First-principles data

| Crystal | Symmetry | Case | Theory | Result |
|---|---|---|---|---|
| VMo$_2$Si$_3$C$_6$ | P3m1 | uniaxial strain ∥ [1-100]: +3%, transverse dimensions constant | mBEEF | DOS within ~0.4 eV of E$_F$ 0.303 states/eV per atom; energy relative to the unstrained structure 10.98 meV atom⁻¹; σ (uniaxial, tension positive) 10.61 GPa |
| Pb$_4$SbAsBr$_2$ | I-4m2 | - | SOGGA | isotropic shear modulus μ (Hill approximation) 12.71 GPa; Young's modulus (Voigt–Reuss–Hill average) 34.29 GPa; C11 93.45 GPa; C12 23.88 GPa; C13 13.95 GPa; C33 59.40 GPa |